monoclinic MnAsSe₃ [C2/m, #12] was studied in r2SCAN+rVV10, where its magnetic moment per atom equals 0.00 μB/atom. Within r²SCAN, BaHg12Cd11O24 [C2/m] is found to have a magnetic moment per atom of 0.00 μB/atom. Within r2SCANh, monoclinic Y₁₂Bi₃PO₂₈ [C2/m, #12] is found to have a magnetic moment per atom of 0.00 μB/atom. Within r²SCAN, hexagonal Dy₃Hg₅In [P6₃/mcm, #193] (remark: 4f moments left out) is found to have a magnetic moment per atom of 0.00 μB/atom. tetragonal La₃GaSeBr₂ [P4/mmm, #123] was studied in r2SCAN+rVV10, where its magnetic moment per atom equals 0.00 μB/atom. Within r2SCANh, monoclinic Cu₁₆Zn₈Sn₇RuS₃₂ [Cm, #8] is found to have a magnetic moment per atom of 0.00 μB/atom. tetragonal Li₂ZnSiTe₄ [I4̄2m, #121] was studied in HSE06, where its magnetic moment per atom equals 0.00 μB/atom. orthorhombic DyClF₂ [Cmcm, #63] was studied in optB86b-vdW (remark: 4f moments left out), where its magnetic moment per atom equals 0.00 μB/atom.